Calculated properties

## HfZr2SiC4 (P3m1)
vdW-DF2 results
theoretical energy gap: 0.83 eV